First-principles data

1. α-cristobalite SiO2(101) with a single-silanol density of 4.9 nm⁻², band of the skeletal bend at CH bonded to two C and O (mixed with the skeletal bend at Hf bonded to five O; the lower in wavenumber of 2 such; one mode per cell) at the reacting site after the step O-H* + Hf(OiPr)4 → O-Hf(OiPr)3* + iPrOH, computational cell 1.6 nm² in area: r2SCAN+rVV10 (remark: the product may have lower forms) assigned motion's contribution to the vibrational band 37 %
2. β-phase Si3N4 (0001) surface with areal densities of 6.0 NH2/nm² and 6.0 NH/nm², band of the torsion of NH2 bonded to Si (mixed with the wag of NH2 bonded to Si; one mode per cell) at the reacting site before the step N-H* + N-Hf(NH2)3* → (N)2Hf(NH2)2* + NH3 (earlier: HfCl4 binds at N-H and loses Cl as HCl, then NH3 replaces the grafted group's Cl with NH2, releasing HCl (three times)), computational cell 1.5 nm² in area: r2SCAN+rVV10 assigned motion's contribution to the vibrational band 37 %
3. hydroxylated (-111) surface of monoclinic HfO2 with 2.3 terminal OH/nm² and 2.3 bridging OH/nm², band of the bend of OH bonded to Hf (one mode per cell) at the reacting site before the step O-H* + Ru(EtCp)(dmpd) → O-Ru(EtCp)* + Hdmpd (dmpd = 2,4-dimethylpentadienyl), computational cell 1.3 nm² in area: r2SCAN+rVV10 assigned motion's contribution to the vibrational band 78 %
4. bare Mo(110), band of the skeletal bend at C bonded to three C and Ru (mixed with the rock of CH3 bonded to C; the highest in wavenumber of 3 such; one mode per cell) at the reacting site after the step Ru(dmbd)(CO)3 → Ru(dmbd)(CO)2* + CO* (dmbd = 2,3-dimethylbutadiene), 1.1 nm² cell: r2SCAN+rVV10 (remark: the product may have lower forms) assigned motion's contribution to the vibrational band 50 %
5. OH/H-terminated AlN(10-10) (one OH on each surface Al, one H on each surface N), band of the rock of CH3 bonded to N (the highest in wavenumber of 3 such; 3 modes per cell) at the reacting site after the step O-H* + Hf(NMe2)4 → O-Hf(NMe2)3* + HNMe2, computational cell 0.9 nm² in area: r2SCAN+rVV10 (remark: noisy force constants; the product may have lower forms) assigned motion's contribution to the vibrational band 70 %